Computed values

Au7Co (space group Fm-3m, No. 225) | DFT-PBEsol (remark: not the ground state) | net magnetic moment 0.21 μB per atom
CuAlTiSe4 (space group I-4, No. 82) | DFT-r2SCAN | onset of strong absorption (10 per μm) 1.559 eV | reflectance at 589 nm 35.06 % | refractive index at 589 nm 3.176 | extinction coefficient at 589 nm 1.458 | refractive index at 193 nm 1.766 | extinction coefficient at 193 nm 1.395